Na3BS3 (space group C2/c) by r2SCAN+rVV10 -> net spin moment 0.00 Bohr magnetons per atom